Computed values

With r²SCAN+rVV10, we obtain for cubic RaTe [Fm-3m] a calculated energy gap of 2.16 eV.

Calculations on CrRu5Al4 [P4/mmm] with r2SCAN yield a cell length a of 2.969 Å, a c-axis lattice parameter of 14.98 Å, a density ρ of 8.367 g/cm³, an average distance from each atom to its closest neighbor of 2.565 Å and a minimum interatomic distance of 2.554 Å.

With r²SCAN+SOC, we obtain for a neutral Au-on-Zn antisite (site 3 of 4) in Mg3AuZn8 [Cm] (36-atom cell, from the pure elements) (remark: doubtful: it includes the strain energy of another functional's geometry) an E_f of -0.85 eV.

Calculations on monoclinic AuCNS [C2/c] with HSEsol yield a calculated energy gap of 3.35 eV.

Calculations on the point defect Ta_Ru in tetragonal RuAl2 [I4/mmm] (on 1 of 9 sublattice sites) with LDA (remark: doubtful) yield a net μ_spin per cell of 0.399 μB and a maximum local spin moment of 0.125 μB.

Calculations on the point defect v_V (q = 0) in monoclinic VSnS4 [P2_1/c] (24 atoms/cell) with PBEsol yield a mean radial displacement of the defect's first coordination shell (positive outward) of 0.112 Å and a largest host-atom relaxation distance of 0.230 Å.

With PBEsol+DMFT, we obtain for a (110)-oriented surface of cubic Cs3CoH6 [Fm-3m] (12.4 Å thick film) a largest local d moment surviving at long times in the paramagnet of 0.018 μB and a largest instantaneous d-shell moment m_inst of 1.193 μB.

Calculations on the point defect V_Nb (q = 0) (next to 1 Al and 13 Nb) in orthorhombic Nb8Al [Fmmm] (36-site supercell, μ_Al at the Al-rich limit) with PBEsol yield an E_f of 2.90 eV.

Calculations on rhombohedral Pb7S6Se [R-3] with GW (G₀W₀@r²SCAN) yield a calculated largest spacing between adjacent energy levels near the Fermi level of 0.783 eV and a calculated E_gap (HOMO-LUMO) of 0.783 eV.

With HSE12s, we obtain for a (11-20)-oriented surface of rhombohedral Hf3ZrN3 [R3m] (4.8 Å thick film) (remark: doubtful: the average over energy may be far from the value at the Fermi level itself, and can even change the other way) a density of states N(E) averaged over approximately EF ± 0.2 eV of 0.475 states/eV per atom.

With r²SCAN+SOC, we obtain for tetragonal RbMgAgTe2 [I-4m2] an electron band mass of 0.19 m0.

Calculations on rhombohedral LaGaO3 [R-3c] with HSE06 yield a formation energy per atom of -2.80 eV per atom.

Calculations on the point defect Bi_Ge in orthorhombic YAlGeO5 [Pbam] (on 1 of 4 sublattice sites) with BLYP (remark: doubtful: it includes the strain energy of another functional's geometry) yield an energy of substitution of 3.73 eV.

With HSE06, we obtain for a (10-10)-oriented surface of hexagonal Zr3PtNi2Zn3 [P-62m] (18.0 Å thick film) a work function Φ of 3.76 eV.

With HSE12, we obtain for the (100) surface of Ta5Mo [C2/m] (4.9 Å film) (remark: doubtful) a work function Φ of 3.66 eV.

With r2SCAN, we obtain for the point defect Ca_Sr (16-fold site) in orthorhombic Sr3Ag9Zn2 [Immm] (dopant: Ca, 16.7%) a density of states N(E) averaged over approximately EF ± 0.4 eV of 0.362 states/eV per atom.